DFT results

Interstitial H in VReSi4 (C2/m) was studied in r²SCAN, where its interstitial hydrogen binding energy equals -1.39 eV, its volume occupied by a single inserted H atom equals 3.2 Å³ and its ΔM<sub>tot</sub> of the cell on adding one H atom equals 0.00 Bohr magnetons. Interstitial H in Ni21InB20 (Pm-3m) was studied in r²SCAN, where its interstitial hydrogen binding energy equals -0.57 eV, its volume occupied by a single inserted H atom equals 2.7 Å³ and its ΔM<sub>tot</sub> of the cell on adding one H atom equals 0.00 Bohr magnetons. A H interstitial (H<sub>i</sub>) in potassium telluride (KTe<sub>4</sub>) (No. 14) was studied in r²SCAN, where its interstitial hydrogen binding energy equals -0.95 eV, its volume occupied by a single inserted H atom equals 10.8 Å³ and its ΔM<sub>tot</sub> of the cell on adding one H atom equals 1 Bohr magnetons. Within r²SCAN, a H interstitial (H<sub>i</sub>) in intermetallic Zr<sub>4</sub>Co<sub>7</sub>Ga (No. 166) is found to have an interstitial hydrogen binding energy of 0.09 eV, a volume occupied by a single inserted H atom of 3.2 Å³, a ΔM<sub>tot</sub> of the cell on adding one H atom of 0.01 Bohr magnetons and a loss of net moment upon insertion of a single hydrogen atom of -0.01 Bohr magnetons. Within r²SCAN, a H interstitial (H<sub>i</sub>) in yttrium palladium germanide (Y<sub>2</sub>PdGe<sub>6</sub>) (No. 12) (remark: in a cell of 18 atoms) is found to have an interstitial hydrogen binding energy of -0.45 eV and a volume occupied by a single inserted H atom of 1.6 Å³. A H interstitial (H<sub>i</sub>) in intermetallic Ni<sub>6</sub>PtSn (No. 225) was studied in r²SCAN (remark: in a cell of 8 atoms), where its interstitial hydrogen binding energy equals 0.07 eV and its volume occupied by a single inserted H atom equals 1.1 Å³. Within BEEF-vdW, a H interstitial (H<sub>i</sub>) in cobalt nickel beryllium silicide (CoNiBeSi) (No. 216) (remark: in a cell of 16 atoms) is found to have an interstitial hydrogen binding energy of -1.33 eV and a volume occupied by a single inserted H atom of 2.9 Å³. A H interstitial (H<sub>i</sub>) in intermetallic RhPd<sub>5</sub> (No. 164) was studied in r²SCAN (remark: in a cell of 24 atoms), where its interstitial hydrogen binding energy equals 0.07 eV and its volume occupied by a single inserted H atom equals 2.3 Å³. A H interstitial (H<sub>i</sub>) in Be<sub>2</sub>SiC<sub>2</sub> (No. 115) was studied in r²SCAN, where its interstitial hydrogen binding energy equals -1.86 eV, its volume occupied by a single inserted H atom equals 2.5 Å³ and its ΔM<sub>tot</sub> of the cell on adding one H atom equals 0.00 Bohr magnetons. A H interstitial (H<sub>i</sub>) in rock-salt hafnium(III) nitride was studied in r²SCAN, where its interstitial hydrogen binding energy equals -1.46 eV, its volume occupied by a single inserted H atom equals 3.2 Å³ and its ΔM<sub>tot</sub> of the cell on adding one H atom equals 0.00 Bohr magnetons. Within r²SCAN, a H interstitial (H<sub>i</sub>) in iron palladium (FePd) (No. 123) is found to have an interstitial hydrogen binding energy of 0.19 eV, a volume occupied by a single inserted H atom of 2.1 Å³, a ΔM<sub>tot</sub> of the cell on adding one H atom of -0.34 Bohr magnetons and a loss of net moment upon insertion of a single hydrogen atom of 0.34 Bohr magnetons. Interstitial H in CoIrPd8 (Cmmm) was studied in r²SCAN, where its interstitial hydrogen binding energy equals 0.11 eV, its volume occupied by a single inserted H atom equals 2.6 Å³, its ΔM<sub>tot</sub> of the cell on adding one H atom equals -0.54 Bohr magnetons and its loss of net moment upon insertion of a single hydrogen atom equals 0.54 Bohr magnetons. A H interstitial (H<sub>i</sub>) in intermetallic HfAu<sub>3</sub> (No. 59) was studied in r²SCAN, where its interstitial hydrogen binding energy equals -0.79 eV, its volume occupied by a single inserted H atom equals 4.7 Å³ and its ΔM<sub>tot</sub> of the cell on adding one H atom equals 0.00 Bohr magnetons. A H interstitial (H<sub>i</sub>) in intermetallic ScNiIn (No. 51) was studied in r²SCAN (remark: in a cell of 36 atoms), where its interstitial hydrogen binding energy equals 0.59 eV and its volume occupied by a single inserted H atom equals 1.8 Å³. Interstitial H in Ni3BeSi2 (Pnma) was studied in r²SCAN, where its interstitial hydrogen binding energy equals -0.05 eV, its volume occupied by a single inserted H atom equals 4.7 Å³ and its ΔM<sub>tot</sub> of the cell on adding one H atom equals 0.00 Bohr magnetons. Within r²SCAN, a H interstitial (H<sub>i</sub>) in intermetallic Ca<sub>2</sub>Pd (No. 189) is found to have an interstitial hydrogen binding energy of 0.48 eV, a volume occupied by a single inserted H atom of 2.3 Å³ and a ΔM<sub>tot</sub> of the cell on adding one H atom of 0.00 Bohr magnetons.